When the reaction SiF* → F* + Si* on Mo(111) is calculated with harmonic transition-state theory on r²SCAN+rVV10//rev-vdW-DF2 (remark: the same calculation in rev-vdW-DF2 missed its lab check on barriers), the log10(k_f/s⁻¹) at 200 °C is 10.6, the log10(k_f/s⁻¹) at 300 °C is 10.9, the log10(k_f/s⁻¹) at 400 °C is 11.1 and the lg(k_rev/s⁻¹) at 300 °C, site-normalised, unit coverages is 6.5.